TaPt2 in I4/mmm by PET-OMat-S (machine-learned potential) → K0 238 GPa
Zr2PtAu in P4/mmm by r2SCAN → formation enthalpy -0.73 eV/atom
NiCo2GeSi2 in P4mm by r2SCAN → ρ 7.494 g/cm3, average nearest-neighbour interatomic distance 2.399 Å, a-axis lattice constant 2.769 Å, cell length c 8.825 Å, ⟨d⟩ from the Ni site to its 14 NNs 2.656 Å
Cd₃ZnO₄ in P-43m, cubic, +0.5% biaxial strain in the (110) plane by HSE06 → lowest q = 0 optical phonon frequency ν_opt (minus sign if imaginary) 83.74 cm⁻¹